Computed values

Pb$_3$As$_2$ (space group R-3m) by vdW-DF3-opt2 => volume 29.1 Å³/atom